Relaxed structures from a DFT study of these cases:
- solid Ti(iPr-amd)2Cl2; molecular crystal, hypothetical packing copied from the Zr analogue
- gaseous Ti(iPr-amd)2Cl2; hypothetical packing copied from the Zr analogue

They can include metastable forms, forms that only their symmetry keeps from distorting, and reference structures, such as a clean host or a free molecule. Many lattices were held, and may come from another functional.

A free molecule (16 C, 2 Cl, 34 H, 4 N and 1 Ti atoms), relaxed in rev-vdW-DF2:
57
pbc="F F F"
H 1.296 -3.986 1.211
H 1.194 -4.224 2.981
H 2.02 -2.788 2.307
H -1.307 -1.464 3.602
H 0.461 -1.237 3.712
H -0.296 -2.71 4.378
H -0.058 -2.683 -3.057
H 0.671 -1.087 -3.326
H -0.727 -1.603 -4.316
H -2.304 0.851 -1.918
H -0.693 1.055 -2.652
H -2.057 0.463 -3.645
H -0.25 2.764 2.973
H -0.57 1.06 3.354
H -1.848 2.284 3.619
H -3.029 0.559 0.475
H -3.483 1.002 2.145
H -2.263 -0.273 1.852
H 3.389 2.748 0.057
H 3.896 1.224 -0.705
H 4.26 2.783 -1.504
H 1.403 1.438 -3.576
H 2.676 0.408 -2.863
H 3.105 1.967 -3.618
H -2.552 -3.251 0.498
H -1.128 -4.131 -0.094
H -2.17 -3.261 -1.245
H -0.174 3.972 -1.236
H 1.02 4.16 0.065
H -0.708 4.022 0.466
H -0.982 -3.412 2.107
H -2.177 -1.597 -2.284
H -1.975 2.694 1.16
H 1.84 3.185 -1.875
Cl 2.147 0.207 2.118
Cl 2.517 -1.439 -0.855
N -0.217 -1.74 1.103
N -0.66 -1.059 -0.945
N -0.453 1.353 0.644
N 1.165 1.49 -0.846
C 1.169 -3.472 2.176
C -0.336 -1.978 3.557
C -0.282 -1.635 -3.309
C -1.596 0.427 -2.647
C -1.022 1.979 2.956
C -2.647 0.694 1.498
C 3.513 2.235 -0.909
C 2.348 1.446 -3.012
C -1.735 -3.224 -0.241
C 0.076 3.663 -0.208
C -0.15 -2.691 2.216
C -1.235 -1.015 -2.282
C -1.537 1.748 1.531
C 2.182 2.154 -1.666
C -0.885 -1.999 -0.042
C 0.241 2.169 -0.133
Ti 0.915 -0.242 0.248
